First-principles data

Task: estimate the HSE06 result for a carbon–yttrium defect pair (C_{O}–Y_{Al}) in α-aluminium oxide (R-3c) (charge +3, spin 1/2, about C1 symmetry, nucleus: Al with 5 O at 1.83 to 1.99 Å and 1 C at 2.19 Å, 2.19 Å from the atom with the most spin) (remark: the isotropic part lacks core polarization).
Answer: principal ²⁷Al hyperfine value (smallest in size) 0.95 MHz, principal ²⁷Al hyperfine value (middle in size) 1.23 MHz and principal ²⁷Al hyperfine value (largest in size) 15.9 MHz

Task: estimate the HSE06 result for a hafnium–silicon defect pair (Hf_{Al}–Si_{Al}) in aluminium nitride (charge +1, spin 1/2, about C1 symmetry, nucleus: Al with 4 N at 1.86 to 1.89 Å, 3.18 Å from the atom with the most spin) (remark: sensitive to the k-mesh; the isotropic part lacks core polarization).
Answer: principal ²⁷Al hyperfine value (smallest in size) 30.4 MHz, principal ²⁷Al hyperfine value (middle in size) 30.7 MHz and principal ²⁷Al hyperfine value (largest in size) 37.1 MHz